Computed values

an N dangling bond (backed by two Si) near the interface of Si3N4 on the polar faces of Al0.25Ga0.75N, 4.8 Å into the amorphous Si3N4 from interface 2, the N face, (000-1), of Al0.25Ga0.75N against Si3N4, total charge 0, reaction: N-H → bare N + H on a nearby anion by DFT-HSE06 (remark: one path at one site in one model; not checked against measurements) → energy of the initial state relative to the neutral passivated site alone 0.26 eV, energy of the transition state relative to the neutral passivated site alone 0.45 eV, energy of the final state relative to the neutral passivated site alone 0.07 eV